formula & symmetry & system & method & remark & result \\
\hline
clean In$_{0.5}$Ga$_{0.5}$As(110) slab & - & C atom (bonded to O and 2 C, and to As of the surface) of intact adsorbed hexafluoroacetylacetone (enol), adsorbate coverage of 0.69 per nm² & r²SCAN+rVV10 & the alloy is an ordered stand-in & bond distance R(C–O) 1.39 Å; smallest bond length d(C–C) 1.48 Å; max. C-C bond distance 1.54 Å; interatomic distance of the C-As bond (adsorbate to substrate) 2.12 Å; vertical position with respect to the top non-H surface atom prior to adsorption 1.3 Å \\
bare Ir(111) surface & - & C atom (bonded to O and Co, and to Ir of the surface; one of 3 alike) of intact adsorbed Co(CO)3(NO), adsorbate coverage of 0.98 per nm² & r²SCAN+rVV10 & at best metastable, as a reacted form is lower & bond distance R(C–O) 1.17 Å; bond distance R(C–Co) 2.05 Å; interatomic distance of the C-Ir bond (adsorbate to substrate) 1.91 Å; vertical position with respect to the top non-H surface atom prior to adsorption 2.1 Å \\
monoclinic zirconia & P2$_1$/c & substitutional Sr on the Zr site neighboring substitutional C on the O site (SrZr–CO), q = -2, 4-coordinate O site, point group C1 & r²SCAN & the structure may be metastable in r2SCAN & C–O bond length at the defect 1.544 Å; total magnetic moment (spin contribution) 0 Bohr magnetons \\
o-hafnium oxide & Pca2$_1$ & substitutional Y on the Hf site neighboring substitutional C on the O site (YHf–CO), q = -1, 4-coordinate O site, point group C1 & r²SCAN & - & C–O bond length at the defect 1.605 Å; total magnetic moment (spin contribution) 0 Bohr magnetons \\
bare Cu(100) surface & - & C atom (bonded to O and Mo; one of 4 alike) of intact adsorbed Mo(CO)6, adsorbate coverage of 0.99 per nm² & r²SCAN+rVV10 & at best metastable, as a reacted form is lower & bond distance R(C–O) 1.14 Å; bond distance R(C–Mo) 2.00 Å; vertical position with respect to the top non-H surface atom prior to adsorption 3.9 Å \\
bare TiO$_2$ anatase (101) surface & - & C atom (bonded to O and 2 C) of intact adsorbed acetone, adsorbate coverage of 0.86 per nm² & r²SCAN+rVV10 & - & bond distance R(C–O) 1.23 Å; C–C bond length 1.49 Å; vertical position with respect to the top non-H surface atom prior to adsorption 2.0 Å \\
bare Ru(0001) surface & - & C atom (in CO; bonded to O, and to Ru of the surface) of the adsorbed product of the step W(CO)6 → W(CO)5* + CO*, adsorbate coverage of 0.99 per nm² & r²SCAN+rVV10 & the product may have lower forms & bond distance R(C–O) 1.15 Å; interatomic distance of the C-Ru bond (adsorbate to substrate) 1.88 Å; vertical position with respect to the top non-H surface atom prior to adsorption 2.0 Å \\